DFT results

Formula; System; Theory; Remark; Change in standard Gibbs free energy at 25 °C [kJ/mol]
the aqueous conversion of [Co(C4H3O6)(H2O)3]⁻ (octahedral, quartet, ligand bound by 1 alcohol O, 1 alcohol OH and 1 carboxyl O, protonated at coordinated alcohol O) to [Co(C4H4O6)(OH)(H2O)4]⁻ (octahedral, quartet, ligand bound by 1 carboxyl O, protonated at alcohol O ×2); "balanced by liquid water; ligand, in any protonation state: L-tartrate"; LC-ωPBE-D3(BJ)/SMD//B3LYP-D4 with no outer waters; not checked against measurements; 30.7
the aqueous conversion of [Cu(C2H3O3)(H2O)4]⁺ (octahedral, doublet, ligand bound by 1 alcohol OH and 1 carboxyl O, protonated at coordinated alcohol O) to [Cu(C2H3O3)(H2O)5]⁺ (octahedral, doublet, ligand bound by 1 carboxyl O, protonated at alcohol O); "balanced by liquid water; ligand, in any protonation state: glycolate"; PBE0-D3(BJ)/SMD//B3LYP-D4 with no outer waters; not checked against measurements; 0.6
aqueous conversion of [VCl2(OH)(H2O)3] (octahedral, triplet) to [VCl2(OH)(H2O)2] (trigonal bipyramidal, triplet); balanced by liquid water; LC-ωPBE-D3(BJ)/SMD//B3LYP-D4 with no outer waters; not checked against measurements; 10.8
aqueous conversion of [MoO2(C2H4NO2)(C2H5NO2)(OH)] (distorted octahedral, singlet, ligand bound by 1 amine N and 2 carboxyl O, protonated at amine N) to [MoO2(C2H4NO2)2] (octahedral, singlet, ligand bound by 2 amine N and 2 carboxyl O); "balanced by liquid water; ligand, in any protonation state: glycinate"; ωB97M-V/SMD//B3LYP-D4 with no outer waters; not checked against measurements; 12.3
the aqueous conversion of [MnF3(H2O)3] (octahedral, quintet) to [MnF3(H2O)2] (square pyramidal, quintet); balanced by liquid water; ωB97M-V/SMD//B3LYP-D4 with no outer waters; not checked against measurements; 11.4
aqueous conversion of [Ce(OH)4(H2O)2] (octahedral, singlet) to [Ce(OH)4(H2O)3] (pentagonal bipyramidal, singlet); balanced by liquid water; ωB97M-V/SMD//B3LYP-D4 with 12 explicit outer waters and a learned potential's vibrations; "not checked against measurements; unsure by about 10 kJ/mol"; 3.0
aqueous conversion of [Zn(C4H5O6)(H2O)4]⁺ (octahedral, singlet, ligand bound by 1 alcohol OH and 1 carboxyl O, protonated at alcohol O, carboxyl O and coordinated alcohol O) to [Zn(C4H5O6)(H2O)3]⁺ (trigonal bipyramidal, singlet, ligand bound by 1 alcohol OH and 1 carboxyl O, protonated at alcohol O, carboxyl O and coordinated alcohol O); "balanced by liquid water; ligand, in any protonation state: L-tartrate"; ωB97M-V/SMD//B3LYP-D4 with no outer waters; not checked against measurements; 21.5
aqueous conversion of [Mn(NH3)(OH)(H2O)4]⁺ (octahedral, sextet) to [Mn(NH3)(OH)(H2O)2]⁺ (tetrahedral, sextet); balanced by liquid water; r2SCAN-D4/SMD//B3LYP-D4 with no outer waters; not checked against measurements; 11.2
aqueous conversion of [Zn(CH5N)(H2O)5]²⁺ (octahedral, singlet, ligand bound by 1 amine N) to [Zn(CH5N)(H2O)4]²⁺ (trigonal bipyramidal, singlet, ligand bound by 1 amine N); "balanced by liquid water; ligand, in any protonation state: methylamine"; PBE0-D3(BJ)/SMD//B3LYP-D4 with no outer waters; not checked against measurements; 0.6
the aqueous conversion of [Co(CH5N)(H2O)5]²⁺ (octahedral, quartet, ligand bound by 1 amine N) to [Co(CH5N)(H2O)4]²⁺ (trigonal bipyramidal, quartet, ligand bound by 1 amine N); "balanced by liquid water; ligand, in any protonation state: methylamine"; r2SCAN-D4/SMD//B3LYP-D4 with no outer waters; not checked against measurements; 21.5
the aqueous conversion of [PbF(OH)(H2O)2] (seesaw, singlet) to [PbF(OH)(H2O)] (trigonal pyramidal, singlet); balanced by liquid water; PBE0-D3(BJ)/SMD//B3LYP-D4 with no outer waters; not checked against measurements; -6.9
aqueous conversion of [Cu(CH3S)(H2O)4]⁺ (square pyramidal, doublet, ligand bound by 1 thiol S) to [Cu(CH3S)(H2O)3]⁺ (tetrahedral, doublet, ligand bound by 1 thiol S); "balanced by liquid water; ligand, in any protonation state: methanethiolate"; r2SCAN-D4/SMD//B3LYP-D4 with no outer waters; not checked against measurements; -1.1